Simulation summary

## monoclinic ordered HfGe0.25Si0.75 (P21/m, monoclinic)
r2SCAN, quasi-harmonic to first order results
mean linear thermal expansion from 300 to 1000 K by r2SCAN: 8.6 10⁻⁶/K
mean Grüneisen parameter at 300 K by r2SCAN: 1.67
thermal expansion along a at 300 K by r2SCAN: 6.5 10⁻⁶/K
thermal expansion along b at 300 K by r2SCAN: 8.6 10⁻⁶/K
thermal expansion along c at 300 K by r2SCAN: 8.9 10⁻⁶/K

## orthorhombic Dy3SnSe2 (Immm, orthorhombic)
r2SCAN+rVV10, quasi-harmonic to first order results
mean linear thermal expansion from 300 to 1000 K by r2SCAN: 11.3 10⁻⁶/K
thermal pressure coefficient at 300 K by r2SCAN: 2.45 MPa/K
mean Grüneisen parameter at 300 K by r2SCAN: 1.55
mean linear thermal expansion at 300 K by r2SCAN: 11.0 10⁻⁶/K